Simulation summary

| crystal | system | theory | remark | result |
|---|---|---|---|---|
| (101)-oriented α-cristobalite SiO$_2$ with a single-silanol surface concentration of 4.9 × 10¹⁴ cm⁻² | surface O atom (bonded to Si, and to Hf of the adsorbate; 0.2 Å above the adsorbate-free surface's top heavy atom) beside the adsorbed product of the step O-Hf(MeCp)2(OMe)* + H2S → O-Hf(MeCp)2(SH)* + MeOH (earlier: Hf(MeCp)2Me(OMe) binds at O-H and loses Me as CH4), coverage 0.61 per nm² | PBEsol ΔSCF on r2SCAN+rVV10 geometries | its lab check passed, but had no case like this; the product may have lower forms | O 1s BE (vs. E$_{vac}$ of the adsorbate-free surface, one-point calibration to experiment) 536.48 eV; oxygen 1s core-electron binding energy shift (ΔCEBE) from the same level in the substrate -1.46 eV |
| pair of neutral Y and Ru atoms in vacuum | lowest electronic state found, classical scattering by the repulsive part of the potential, by centre-of-mass energy | scalar-relativistic CCSD(T) | not checked against measurements; less sure, as one determinant describes the pair poorly | transport cross section at 100 eV 4.44 Å²; transport cross section at 300 eV 2.99 Å²; transport cross section at 1000 eV 1.73 Å² |
| NbF$_3$⁺ formation from gas-phase NbF$_4$ (e⁻ + NbF$_4$ → NbF$_3$⁺ + F + 2e⁻) | - | PBE0-D3(BJ)//ωB97X-D3(BJ) | not checked against measurements | 0 K thermochemical limit for the reaction 13.94 eV |
| loss of one Cl atom from adsorbed SiClI to the surface, forming SiI* and Cl*, on Si-terminated NbSi$_2$(10$\bar{1}$2) | - | r2SCAN+rVV10//rev-vdW-DF2 | not checked against measurements; a pose with a barely broken bond is lower | ΔE$_{rxn}$ (species adsorbed separately) -0.95 eV |
| a Si dangling bond (backed by three Si) near the interface of HfO2/SiO2 on Si(001) | 0.6 Å into the Si from interface 4, the lower (001) face of Si against SiO2, total charge 0, reaction: Si• + HF → Si-F + H | LC-ωPBE + transition-state theory with a kT/h prefactor | one path at one site in one model; the released atom ends up bonded, not free; the reactants have a lower arrangement; not checked against measurements | log10 of the ZPE-corrected forward rate constant in s⁻¹ at 125 °C -5.6; log10 of the ZPE-corrected forward rate constant in s⁻¹ at 400 °C 2.2 |
| amorphous oxide with a metal composition of In:Ga:Zn = 1:1:4 | Zn atom (bonded to 4 O; 3.50 Å from the defect) at interstitial H (charge -1; as H on metal; nearest metals Zn at 1.7 Å, Zn at 1.7 Å, In at 2.8 Å, Ga at 3.0 Å and Zn at 3.4 Å) | r2SCAN | such values missed their lab check; a learned potential made the glass; usually not the lowest form at this charge; the sign means little, as η is near 1 | ⁶⁷Zn NQCC (C_Q) 21.5 MHz; quadrupolar asymmetry parameter η$_Q$ 0.97 |
| aqueous cleavage of the Si-N bond of Si(OPO(OH)2)(OH)2-NHSiH3 (a cluster model of nitride in phosphoric acid) by HF with H3O⁺ | 3 further explicit waters, etchant at 1 mol/L, its parts already together, associative path | LC-ωPBE-D3(BJ)/SMD//B3LYP-D4 | this method missed its lab check; ωB97M-V's Si-N barriers are far below those from measured etch rates | Gibbs free energy of activation ΔG‡ at 25 °C for the greatest climb from the reactants or any previously reached minimum 21.7 kJ/mol; log10 k (Eyring, per bond, k in s⁻¹, 25 °C, 1 M preassociated etchant) 9.0 |
| removal of one neutral hydrogen atom from CHF$_2$CF$_2$⁺ in vacuum to leave C$_2$F$_4$⁺ | parent molecule: 1,1,2,2-tetrafluoroethyl radical | ωB97M-V//ωB97X-D3(BJ) | not checked against measurements | ΔE$_{diss}$(0 K) 3.07 eV |
| bare monoclinic HfO2(-111) | C atom (bonded to O and 2 C) of intact adsorbed hexafluoroacetylacetone (enol), coverage 0.76 per nm² | PBEsol ΔSCF on r2SCAN+rVV10 geometries | its lab check passed, but had no case like this; at best metastable, as a reacted form is lower | C 1s BE (vs. E$_{vac}$ of the adsorbate-free surface, one-point calibration to experiment) 292.17 eV |
| amorphous Si3N4 with 4.3 NH2 and 4.3 NH per nm² | reaction N-H* + Ru(PhEt)(Et-chd) → N-Ru(Et-chd)(PhEt·H)* (Ru(PhEt)(Et-chd) = (1-ethyl-1,4-cyclohexadiene)(ethylbenzene)ruthenium), 1.16 nm² cell, gas at 10 Pa | transition-state theory on rev-vdW-DF2//r2SCAN+rVV10 | this method missed its lab check on sticking probabilities; a lower path may exist; crowded by its periodic images; its edge-sharing tetrahedra may be unusually reactive; one patch of a glass that a learned potential made; the adsorbed and transition states count from slightly different forms of the surface; the product can fall back, so it assumes a further step that takes 1 s; the reference surface relaxed to a lower form; the slab has a lower form; with estimated vibrations | base-10 logarithm of the per-site net rate in s⁻¹ at 150 °C, assuming no competing reactions -19.1; base-10 logarithm of the per-site net rate in s⁻¹ at 250 °C, assuming no competing reactions -18.4; base-10 logarithm of the per-site net rate in s⁻¹ at 350 °C, assuming no competing reactions -18.0; base-10 logarithm of the per-site net rate in s⁻¹ at 450 °C, assuming no competing reactions -17.7 |
| the reaction MoH2(EtCp)2* + O* → MoH2(cyclo[C(CHCH3)CHCHCHCH])(EtCp)* + OH* on Mo(110) | - | RPBE//rev-vdW-DF2 | this method puts whole depositions too far uphill | ΔE$_{rxn}$ (species adsorbed separately) 0.84 eV |
| pair of neutral Mg and Tc atoms in vacuum | lowest electronic state found, head-on collision, by centre-of-mass energy | scalar-relativistic LDA | not checked against measurements | distance of closest approach r$_0$ at E = 1 eV 1.889 Å; distance of closest approach r$_0$ at E = 3 eV 1.742 Å; distance of closest approach r$_0$ at E = 10 eV 1.506 Å; distance of closest approach r$_0$ at E = 30 eV 1.253 Å; distance of closest approach r$_0$ at E = 100 eV 0.979 Å; distance of closest approach r$_0$ at E = 300 eV 0.725 Å |
| ZrO$_2$:(Al,Ta) in the polar Pca2₁ phase, on 6.25% and 6.25% of cation sites respectively | stress-free, one quasi-random Zr28Al2Ta2O64 cell | r2SCAN | not checked against measurements | bulk modulus (Voigt–Reuss–Hill average) 179 GPa; G$_{VRH}$ 94 GPa |
| alpha-GeTe | Cu-on-Ge substitution | DD-RSH-CAM | this method missed its lab check | highest thermodynamically stable charge state 0.00 e; lowest charge state that is stable -1 e |
| N-doped 180° (010) domain wall (N on the O site) in the polar orthorhombic Pca2_1 phase of HfO$_2$ | with the tetragonal pattern reversed and the polar layers in register, which is locally Pbca, at +1% biaxial strain across the polar axis, charge -1, defect at (0.25, 0.25, 0.25) of the non-polar parent's cell, 4-fold O site, one defect per 53 Å² of wall | HSE06 on r2SCAN+rVV10 geometries | not checked against measurements; uncorrected for its images' field, which can attract the wall | binding energy between defect and domain wall, E$_b$ > 0 for attraction 0.038 eV; absolute difference in defect energy between the two domains 0.000 eV |
| gas-phase ion-pair formation e⁻ + SiH(NsBu2) → SiH⁻ + NsBu2⁺ (rearranged) + e⁻ | - | r2SCAN-D4//ωB97X-D3(BJ) | not checked against measurements | 0 K thermochemical limit for the reaction 6.92 eV |